{"formula": "monoclinic CsLiTeBr4Cl2", "sg": "C2", "case": "at a pressure of 4 GPa", "xc": "HSE06", "calculated lowest direct bandgap [eV]": 3.162, "orientationally averaged effective hole mass (harmonic average) [m0]": 2.735}
{"formula": "monoclinic CoIrGe2", "sg": "P21", "case": "uniaxially strained by +1.6% along [001]", "xc": "r2SCAN", "lattice constant a [Å]": 4.756, "b-axis lattice constant [Å]": 4.749, "c lattice constant [Å]": 4.895, "ρ [g/cc]": 11.91, "mean nearest-neighbour distance [Å]": 2.349, "minimum first-shell distance around Co [Å]": 2.312}
{"formula": "tetragonal TiCo2Sn", "sg": "P4/mmm", "xc": "r2SCAN", "magnetic moment per atom [Bohr magnetons per atom]": 0.51, "experimental value": "TiCo2Sn (full Heusler, Fm-3m): saturation moment per atom 0.49 μB"}
{"formula": "tetragonal BaCdO2", "sg": "P4/nmm", "xc": "LDA", "remark": "doubtful", "orientationally averaged effective hole mass (harmonic average) [m0]": 1.044}
{"formula": "tetragonal Sc3IrZn2", "sg": "P4/mmm", "xc": "PBEsol", "remark": "doubtful", "density of states N(E) averaged over approximately EF ± 0.2 eV [states/eV per atom]": 0.711}
{"formula": "orthorhombic Mn5Rh", "sg": "Amm2", "xc": "r2SCAN", "density of states N(E) averaged over approximately EF ± 0.2 eV [states/eV per atom]": 1.187}
{"formula": "monoclinic LaY3Ge2Mo2O16", "sg": "C2", "case": "+3% biaxial (010) strain at constant perpendicular cell length", "xc": "PBEsol", "elastic strain energy [meV per atom]": 23.04, "average in-plane normal stress (+ tensile, − compressive) [GPa]": 9.386}
{"formula": "rhombohedral ordered Mg0.25Hg0.75S0.5Se0.5", "sg": "R3m", "xc": "PBEsol", "cell volume per atom [Å3/atom]": 21.1}
{"formula": "trigonal Ti3Br2Cl4", "sg": "P3m1", "case": "at the lattice parameters of Zr3Br2Cl4", "xc": "BEEF-vdW", "calculated lowest direct bandgap [eV]": 0.241}
{"formula": "tetragonal RuNi2Cu2Al5", "sg": "P4mm", "xc": "PET-OMat-S (machine-learned potential)", "bulk modulus B [GPa]": 146}
{"formula": "MgHgCdTe3", "sg": "P3m1", "xc": "PBE0@PBE", "calculated lowest direct bandgap [eV]": 1.648}
{"formula": "r-TiAl2", "case": "(001) biaxial strain, ε = -1.5%", "xc": "r2SCAN", "out-of-plane strain ε⊥ for the (001) orientation [%]": 0.840}